Simulation summary

## gamma-Ge3N4 in Fd-3m
DFT (PBEsol) results
energy relative to the P63/m structure: 58.25 meV/atom